{"formula": "gamma-TiAl", "observed": "TiAl (γ, P4/mmm): Poisson's ratio = 0.238", "xc": "PBEsol", "ρ0λ averaged over transport directions [10⁻¹⁶ Ω m²]": 8.658, "product of resistivity and electron mean free path in the ab plane [10⁻¹⁶ Ω m²]": 8.091, "ρ0 × λ (∥ c) [10⁻¹⁶ Ω m²]": 10.07, "Voigt-Reuss-Hill Poisson ratio ν_VRH": 0.250, "longitudinal wave velocity of the polycrystalline aggregate [km s⁻¹]": 7.417, "polycrystalline transverse sound velocity [km s⁻¹]": 4.281}
{"formula": "rhombohedral WNbC", "sg": "R3m, no. 160", "xc": "PBEsol", "ρ0λ averaged over transport directions [10⁻¹⁶ Ω m²]": 8.068, "product of resistivity and electron mean free path in the ab plane [10⁻¹⁶ Ω m²]": 7.981, "ρ0 × λ (∥ c) [10⁻¹⁶ Ω m²]": 8.247, "Voigt-Reuss-Hill Poisson ratio ν_VRH": 0.363, "longitudinal wave velocity of the polycrystalline aggregate [km s⁻¹]": 5.584, "polycrystalline transverse sound velocity [km s⁻¹]": 2.586}
{"formula": "hexagonal InCu2Sb", "sg": "P-6m2, no. 187", "xc": "PBEsol", "ρ0λ averaged over transport directions [10⁻¹⁶ Ω m²]": 11.27, "product of resistivity and electron mean free path in the ab plane [10⁻¹⁶ Ω m²]": 10.07, "ρ0 × λ (∥ c) [10⁻¹⁶ Ω m²]": 14.80, "Voigt-Reuss-Hill Poisson ratio ν_VRH": 0.322, "longitudinal wave velocity of the polycrystalline aggregate [km s⁻¹]": 4.139, "polycrystalline transverse sound velocity [km s⁻¹]": 2.120}
{"formula": "rhombohedral Y2B", "sg": "R-3m, no. 166", "xc": "r²SCAN", "remark": "doubtful", "ρ0λ averaged over transport directions [10⁻¹⁶ Ω m²]": 16.52}